Calculated properties

crystal & symmetry & system & theory & remark & result \\
\hline
gas-phase dissociative electron attachment e⁻ + BCl3(OMe2) → BCl3⁻ + Me2O & - & - & PBE0-D3(BJ)//ωB97X-D3(BJ) & not checked against measurements & minimum energy thermochemically required for the reaction at 0 K -0.11 eV \\
N_O in low-density a-InGaZnO4 (5.53 g/cm³) & - & at an O site originally bonded to Ga at 1.88 Å, Zn at 1.99 Å, Ga at 2.02 Å, In at 2.31 Å, Fermi level at the conduction band minimum, against ½N2 and ½O2 & HSE06 hybrid DFT & a learned potential made the glass; not checked against measurements, and a related check on crystals missed; one site in one model & formation energy in charge state +1 5.09 eV; formation energy in charge state -1 3.50 eV \\
4H-SiC & - & boron substitutional on silicon neighboring a boron substitutional on silicon, 4H polytype, charge -1, spin 1/2, on the hexagonal site of Si and the hexagonal site of Si, about C1 symmetry, nucleus: Si with 4 C at 1.87 to 1.90 Å, 1.87 Å from the atom with the most spin, mean of 2 alike & HSE06 hybrid DFT & the isotropic part lacks core polarization & isotropic hyperfine constant a(²⁹Si) 27.9 MHz; ²⁹Si dipolar hyperfine coupling T (A∥ = a_iso + 2T) 0.95 MHz \\
silicon in place of an titanium atom in amorphous TiSi & - & mean over sites & r2SCAN meta-GGA & not checked against measurements; a learned potential made the glass; some hops differ from the host atom's; sites were chosen for an easy hop of the host's atom & dopant–vacancy pair binding energy, adjacent Ti vacancy, positive if attractive -0.24 eV; relative activation energy for vacancy hopping vs Ti (barrier difference less binding) -0.26 eV \\
a parallel bilayer of PtS2 on GaS sliding from AbbA BcA to AbbA CaB stacking & - & sites lettered from the bottom, anions in capitals, strained to a common lattice & DFT-LDA & not checked against measurements & peak interlayer shear stress (out of AbbA BcA stacking) 517 MPa \\
N2 O1 Si2 & Cmc2_1, orthorhombic & manganese substitutional on silicon, in the growth that favours it most, with chemical potentials relative to the elements of -0.56 eV for Mn and -1.69 eV for Si & r²SCAN with HSE06 band edges & an unsure finite-size correction; not checked against measurements & formation energy at the VBM for charge state -3 16.59 eV; formation energy at the VBM for charge state -4 23.52 eV \\
OH-terminated amorphous SiO2 (4.1 OH nm⁻²) & - & band of the C-H stretch of CH3 bonded to N (2 modes per cell) at the reacting site before the step O-H* + O-SiMe2(NMe2)* → (O)2SiMe2* + HNMe2 (earlier: SiMe2(NMe2)2 binds at O-H and loses NMe2 as HNMe2), 1.5 nm² cell & DFT (PBEsol) & not checked against measurements; one small patch, and a learned potential made the glass & infrared intensity per cell for polarization perpendicular to the surface 4.0 km/mol \\
Mo self-diffusion along the coincidence interface of Mo(110) with Ta-terminated WC-type TaN(0001) & - & matched at 15:14 surface cells, rotated by 0.4°, TaN strained by 1.4% and -0.7% & RPBE & the same calculation in r2SCAN missed its lab check; an idealized interface & diffusion barrier of the Mo vacancy along [-111] 1.25 eV; diffusion barrier of the Mo vacancy along [1-12] 0.98 eV \\
aqueous Si(OSiH3)2(OH)-OSiH3 + HF + H3O⁺ reaction (Si–O cleavage, SiO2 cluster model) & - & 3 further explicit waters, etchant at 1 mol/L, its parts already together, associative path & r²SCAN-D4/SMD//B3LYP-D4 & this method missed its lab check & maximum Gibbs energy rise from the reactants or any minimum to a later transition state at 25 °C 66.9 kJ/mol; common logarithm of the transition-state theory (TST) rate per bond per second with 1 molar pre-associated etchant at 25 °C 1.1 \\
HfSiO4 & I41/amd & interstitial In, in the lowest form on its migration path & HSE06 hybrid DFT & a rival form or path lies close; not checked against measurements & lowest principal value of the force dipole tensor at defect charge q = +3, Fermi level at the top of the valence band (positive when it dilates the crystal) 20.9 eV; intermediate principal double-force moment of the defect (elastic dipole, positive = expansive), charge +3, Fermi level at the top of the valence band 24.9 eV; P1 in the +3 charge state for EF = Ev (elastic dipole principal values ordered P1 ≥ P2 ≥ P3, positive for dilatation of the crystal) 37.9 eV \\
the gas-phase dissociation TiCpF2⁺ → TiF2 + Cp⁺ & - & - & ωB97M-V//ωB97X-D3(BJ) & not checked against measurements & 0 K dissociation energy 4.59 eV \\
diamond cubic Si & Fd-3m & Al on Si's site next to interstitial Cr, charge 0, spin 5/2, about C3v symmetry, nucleus: Cr with 9 Si at 2.50 to 2.77 Å and 1 Al at 2.51 Å, part of the defect and with the most spin & HSE06 hybrid DFT & not checked against measurements & eQV_zz/h at the ⁵³Cr nucleus 1.80 MHz; asymmetry parameter of the electric-field-gradient (EFG) tensor 0.00 \\
reaction of adsorbed MoF with adsorbed H to give adsorbed Mo and adsorbed HF on the (321) surface of molybdenum & - & - & harmonic transition-state theory on RPBE//rev-vdW-DF2 & - & lg(kf/s⁻¹) at 200 °C, site-normalised, unit coverages -10.7; lg(kf/s⁻¹) at 300 °C, site-normalised, unit coverages -6.6; lg(kf/s⁻¹) at 400 °C, site-normalised, unit coverages -3.6; log10 of the site-normalized backward rate constant in s⁻¹ at unit coverages, 300 °C 10.9 \\
non-crystalline In-Zn oxide of metal composition In:Zn = 5:1 & - & Zn atom (bonded to 4 O; 2.60 Å from the defect) at an O vacancy (charge 0; the missing O was bonded to 1 In and 2 Zn; nearest metals In at 1.7 Å, Zn at 1.7 Å, Zn at 2.6 Å, In at 3.5 Å and In at 3.6 Å) & LAK on r²SCAN geometries & such values missed their lab check; a learned potential made the glass & zinc-67 quadrupolar coupling C_Q -26.5 MHz \\
pristine monoclinic HfO2(001) & - & O atom (in C2H5O; bonded to C, and to 2 Hf of the surface) of reacted EtOH (split into C2H5O (on Hf) and H (on O)), coverage 0.95 per nm² & r²SCAN ΔSCF on r²SCAN+rVV10 geometries & not checked against measurements; the surface is metastable, as it has a lower form; other products may be lower & core-level O 1s binding-energy shift (relative to O bonded to H and C in gaseous EtOH) -1.53 eV; initial-state part of the O 1s shift (relative to O bonded to H and C in gaseous EtOH) 1.18 eV; final-state (screening) part of the O 1s shift (relative to O bonded to H and C in gaseous EtOH) -2.71 eV \\
AlMe3 adsorbed on bare AlN(10-10) & - & coverage 1.08 per nm², intact & r²SCAN+rVV10 & at best metastable, as a reacted form is lower in r2SCAN+rVV10 & surface distortion energy 0.51 eV; E_def(adsorbate) 1.79 eV; interaction energy of the strained adsorbate and surface in the distortion/interaction analysis -5.31 eV; nonlocal correlation contribution to the adsorption energy (dispersion) -0.39 eV \\
decomposition of adsorbed SiI3OC(CH3)(CHC(CH3)(O)) to adsorbed SiI2OC(CH3)(CHC(CH3)(O)) and an adsorbed iodine atom on the silicon-terminated (011) surface of RhSi in the MnP structure (indexed with b < a < c) & - & - & harmonic transition-state theory on rev-vdW-DF2 & this method missed its lab check on barriers; a lower, chelated state may have been missed & decadic logarithm of the forward rate coefficient in s⁻¹ at 200 °C 9.8; decadic logarithm of the forward rate coefficient in s⁻¹ at 300 °C 10.4; decadic logarithm of the forward rate coefficient in s⁻¹ at 400 °C 10.8 \\
interstitial molecular O2 in amorphous In-Ga-Zn-O with In:Ga:Zn of 1:3:6 & - & at a site beside a void where it rests at charge 0 as a triplet O2 molecule, with O bonded to no metal, and O bonded to no metal & HSE06 (relaxed in HSE06) & a learned potential made the glass; not checked against measurements, and a related check on crystals missed; one site in one model & effective U of the defect -0.39 eV \\
fcc Cu(100) with one adsorbed Al atom per cell & - & 102 Å² surface cell & r²SCAN + Boltzmann transport & this method missed its lab check & degree of diffuse electron scattering, 1 - p (0 when purely specular) 0.338; thickness-normalized surface resistivity contribution, Δρ·t per surface, thick film 3.85 μΩ cm nm; cross section for diffuse scattering per defect 33.9 Å²; Δ(ρd) at 1 defect/nm², relative to the clean surface 3.87 μΩ cm nm \\
bare Ru(0001) & - & reaction Hf(MeCp)2Me(OMe) → Hf(MeCp)2(OMe)* + Me* (Hf(MeCp)2Me(OMe) = methoxo(methyl)bis(methylcyclopentadienyl)hafnium) at a full inhibitor layer of acetic acid (bound by AcOH → C2H3O2* + ½ H2; 7.6 per nm²), less one molecule per cell,, 1.57 nm² cell, gas at 10 Pa & transition-state theory on rev-vdW-DF2//r²SCAN+rVV10 & not checked against measurements; a surface atom is drawn up, over an unknown barrier; from a constrained structure, not a true saddle; the inhibitors move aside, over an unknown barrier; with estimated vibrations & log10 of the rate constant from the adsorbed state in s⁻¹ at 250 °C -32.8 \\
Al3 Ru2 & I4/mmm, tetragonal & off-center F on the Al site, the 4e Al site & PBEsol + defect scattering theory & not checked against measurements & average residual resistivity per at.% over crystal directions, dilute limit 45.5 μΩ cm per at.% \\
trivalent Si center back-bonded to two N atoms and one O atom near the Si(001)/Si4O5N2 interface & - & 4.1 Å into the amorphous Si4O5N2 from interface 1, total charge 0, reaction: Si-Cl + H2O → Si-OH + HCl & r²SCAN+rVV10 & one path at one site in one model; an end point may not be fully relaxed; the path dips below its start; not checked against measurements & initial state (IS) energy with the noninteracting neutral passivated defect and H2O gas molecule as the reference -0.46 eV \\
the reaction Al(acac)I* → AlI* + acac* on Al/Sc-terminated Al3Sc(111) & - & acac: acetylacetonate & rev-vdW-DF2 & this method missed its lab check; DFT didn't follow the whole path & activation energy from the adsorbed reactant 0.93 eV \\
β-Ga2O3 & C2/m, monoclinic & antimony substitutional on gallium, in its lowest form at each charge & r2SCAN meta-GGA & not checked against measurements & transition level (2+/0) above Ev 2.65 eV; pressure derivative of the (+2/0) level position above the valence-band maximum 30 meV/GPa; linear pressure coefficient of E_CBM − ε(+2/0) 15 meV/GPa \\